Simulation summary

1. Sc2CdO4 [Fd-3m], put: acceptor, on: cation, density: 19, kelvin: 700, level: hse06-edges: py-sc-fermi, on r2SCAN's energies with HSE06's band edges (remark: or more) Fermi level at 700 K, above the valence-band top 1.82 eV
2. scheelite calcium tungsten oxide: py-sc-fermi, on r2SCAN's energies with HSE06's band edges Fermi level at 700 K, above the valence-band top 1.50 eV, log10 of the free holes per cm³ at 700 K 10.4
3. HgMgSe2 [Pmn21]: py-sc-fermi, on r2SCAN's energies with HSE06's band edges Fermi level at 700 K, above the valence-band top 0.62 eV, log10 of the free holes per cm³ at 700 K 15.7
4. Sn2TiO6 [P42/mnm]: py-sc-fermi, on r2SCAN's energies with HSE06's band edges Fermi level at 700 K, above the valence-band top 1.30 eV, log10 of the free holes per cm³ at 700 K 10.9
5. orthorhombic calcium titanium oxide: py-sc-fermi, on r2SCAN's energies with HSE06's band edges Fermi level at 700 K, above the valence-band top 1.35 eV, log10 of the free holes per cm³ at 700 K 11.7